Simulation summary

We ran PET-OMAD-S+D3(BJ) (machine-learned potential) on a Zn3SSeTe(11-20) slab in P3m1, no. 156 (6.1 Å film) and found that its specific surface energy is 0.62 J m⁻².
When a neutral Mo-on-As antisite (6-fold site) in MoPAs in Cm (36-atom cell, from the pure elements) is calculated with MACE-MPA-0 (machine-learned potential), the E_f is 1.71 eV.